Computed values

According to r2SCAN+rVV10, a free-standing (101) film of 5 cation layers cut from tetragonal (P42/nmc) ZrO2 (indexed on a 3.6 × 3.6 × 5.2 Å cell, with 3 H2O taken up on each face per 45 Å² cell) (remark: not checked against measurements) has a percentage change from bulk in the separation of cation layers 1 and 2 (labelled from the surface inwards, mean of upper and lower faces) of 2.4 % and a percentage change from bulk in the separation of cation layers 2 and 3 (labelled from the surface inwards, mean of upper and lower faces) of 0.7 %.